Cs2RbPuF6 (Fm-3m); r²SCAN; absolute value of the spin moment μS at the Pu site (SOC included) 4.19 Bohr magnetons; total spin moment M_spin with spin–orbit coupling (SOC) 4.86 μB per formula unit
La4Se5S (Immm); r2SCAN+rVV10; splitting of the top two valence bands 0.02 eV
orthorhombic hafnium titanium silicide Hf5Ti5Si6 (#38); r²SCAN; ε2^inter(0.5 eV) 42; ε2^inter(0.75 eV) 35; ε2^inter(1 eV) 26; ε2^inter(1.25 eV) 24; ε2^inter(1.5 eV) 22; ε2^inter(2 eV) 28
monoclinic TiOCl3 (#4); HSE06; calculated smallest direct gap 3.72 eV; calculated electronic band gap Eg with SOC included 3.70 eV
LaTi2Co2 (I4/mmm); r²SCAN; average QTAIM atomic volume of La 22.0 Å^3; average QTAIM atomic volume of Ti 12.0 Å^3; average QTAIM atomic volume of Co 21.0 Å^3
monoclinic cesium lead copper chloride Cs3Pb2CuCl9 (#12); r2SCAN+U+rVV10; Cu 3d-band center vs. VBM (occupied states) -3.73 eV; electron occupation of the 3p subshell per chlorine atom 5.6; Cl 3p-band center vs. VBM (occupied states) -2.28 eV
Pt4SnGe (C2/c); r²SCAN; E_f -0.36 eV per atom
Mg3IrPd2Sn3 (P-62m); r²SCAN (remark: metallic, and in good metals electrons carry most of the heat); ratio of bulk to shear moduli (K/G) 4.41; compressional wave velocity 3.88 km/s; transverse sound velocity 1.62 km/s; average speed of sound 1.83 km/s; ΘD 206 K; amorphous limit of the lattice thermal conductivity 0.57 W m-1 K-1